Simulation summary

Calculations on Zr3Co2Ge3 (Cmcm) with DFT (r2SCAN) yield a Zr 4d contribution to N(E_F) in states per eV per Zr atom of 0.80, a Co 3d contribution to N(E_F) in states per eV per Co atom of 0.81, a Ge 4s contribution to N(E_F) in states per eV per Ge atom of 0.008 and a Ge 4p contribution to N(E_F) in states per eV per Ge atom of 0.11.
With r2SCAN+rVV10, we obtain for TiSbSe4 (C2/m) a Ti 3d contribution to N(E_F) in states per eV per Ti atom of 0.68, a Sb 5s contribution to N(E_F) in states per eV per Sb atom of 0.30, a Sb 5p contribution to N(E_F) in states per eV per Sb atom of 0.046 and a Se 4p contribution to N(E_F) in states per eV per Se atom of 0.28.
Calculations on HfCo2Ga3 (P6/mmm) with DFT (r2SCAN) yield a Hf 5d contribution to N(E_F) in states per eV per Hf atom of 0.30, a Co 3d contribution to N(E_F) in states per eV per Co atom of 0.65, a Ga 4s contribution to N(E_F) in states per eV per Ga atom of 0.002 and a Ga 4p contribution to N(E_F) in states per eV per Ga atom of 0.12.
With DFT (r2SCAN), we obtain for ScZr2Ga6 (P6/mmm) a Sc 3d contribution to N(E_F) in states per eV per Sc atom of 0.71, a Zr 4d contribution to N(E_F) in states per eV per Zr atom of 0.69, a Ga 4s contribution to N(E_F) in states per eV per Ga atom of 0.013 and a Ga 4p contribution to N(E_F) in states per eV per Ga atom of 0.14.
Calculations on CaPd3Pt2 (P6/mmm) with DFT (r2SCAN) yield a Ca 3d contribution to N(E_F) in states per eV per Ca atom of 0.12, a Pd 4d contribution to N(E_F) in states per eV per Pd atom of 0.85 and a Pt 5d contribution to N(E_F) in states per eV per Pt atom of 0.70.
Calculations on SrCoGa3 (P6_3/mmc) with DFT (r2SCAN) yield a Sr 4d contribution to N(E_F) in states per eV per Sr atom of 0.18, a Co 3d contribution to N(E_F) in states per eV per Co atom of 0.54, a Ga 4s contribution to N(E_F) in states per eV per Ga atom of 0.016 and a Ga 4p contribution to N(E_F) in states per eV per Ga atom of 0.12.
Calculations on CaNiSn3 (Cmmm) with DFT (r2SCAN) yield a Ca 3d contribution to N(E_F) in states per eV per Ca atom of 0.28, a Ni 3d contribution to N(E_F) in states per eV per Ni atom of 0.37, a Sn 5s contribution to N(E_F) in states per eV per Sn atom of 0.028 and a Sn 5p contribution to N(E_F) in states per eV per Sn atom of 0.26.
Calculations on Nb2Mn3Si (P6_3/mmc) with DFT (r2SCAN) yield a Nb 4d contribution to N(E_F) in states per eV per Nb atom of 0.81, a Mn 3d contribution to N(E_F) in states per eV per Mn atom of 0.80 and a Si 3p contribution to N(E_F) in states per eV per Si atom of 0.24.
Calculations on Sr8NiAu2 (C2/m) with DFT (r2SCAN) yield a Sr 4d contribution to N(E_F) in states per eV per Sr atom of 0.63, a Ni 3d contribution to N(E_F) in states per eV per Ni atom of 0.17 and an Au 5d contribution to N(E_F) in states per eV per Au atom of 0.030.
Calculations on Ba4IrAuI2 (P2/m) with r2SCAN+rVV10 yield a Ba 5d contribution to N(E_F) in states per eV per Ba atom of 0.91, an Ir 5d contribution to N(E_F) in states per eV per Ir atom of 0.11, an Au 5d contribution to N(E_F) in states per eV per Au atom of 0.013 and an I 5p contribution to N(E_F) in states per eV per I atom of 0.10.
With DFT (r2SCAN), we obtain for Ag6ZnIn (R-3) an Ag 4d contribution to N(E_F) in states per eV per Ag atom of 0.041, a Zn 3d contribution to N(E_F) in states per eV per Zn atom of 0.006, an In 5s contribution to N(E_F) in states per eV per In atom of 0.12 and an In 5p contribution to N(E_F) in states per eV per In atom of 0.57.
With DFT (r2SCAN), we obtain for La2CoPd3Ge4 (P4mm) a La 5d contribution to N(E_F) in states per eV per La atom of 0.76, a La 4f contribution to N(E_F) in states per eV per La atom of 0.084, a Co 3d contribution to N(E_F) in states per eV per Co atom of 1.03, a Pd 4d contribution to N(E_F) in states per eV per Pd atom of 0.33, a Ge 4s contribution to N(E_F) in states per eV per Ge atom of 0.031 and a Ge 4p contribution to N(E_F) in states per eV per Ge atom of 0.49.
Calculations on Ca2AgAl7 (P-4m2) with DFT (r2SCAN) yield a Ca 3d contribution to N(E_F) in states per eV per Ca atom of 0.24, an Ag 4d contribution to N(E_F) in states per eV per Ag atom of 0.051 and an Al 3p contribution to N(E_F) in states per eV per Al atom of 0.19.
With DFT (r2SCAN), we obtain for TaNbNi (Ima2) a Ta 5d contribution to N(E_F) in states per eV per Ta atom of 0.97, a Nb 4d contribution to N(E_F) in states per eV per Nb atom of 1.09 and a Ni 3d contribution to N(E_F) in states per eV per Ni atom of 0.50.
Calculations on Pd3Ag3Au2 (Pmmm) with DFT (r2SCAN) yield a Pd 4d contribution to N(E_F) in states per eV per Pd atom of 0.40, an Ag 4d contribution to N(E_F) in states per eV per Ag atom of 0.048 and an Au 5d contribution to N(E_F) in states per eV per Au atom of 0.090.
Calculations on PtSi (Cmcm) with DFT (r2SCAN) yield a Pt 5d contribution to N(E_F) in states per eV per Pt atom of 0.14 and a Si 3p contribution to N(E_F) in states per eV per Si atom of 0.28.